First-principles data

the gas-phase reaction VO(OiPr)3 → V(OiPr)3 + O was studied in PBE0-D3(BJ), where its V-O bond distance to the departing ligand in the reactant complex equals 1.569 Å, its Wiberg-Mayer bond order to the leaving group (total) equals 1.98, its reciprocal of the compliance constant of the bond that breaks equals 841 N/m, its atoms-in-molecules (AIM) charge on the leaving ligand in the reactant equals -0.82 e and its electronic bond dissociation energy without fragment relaxation equals 678 kJ mol⁻¹.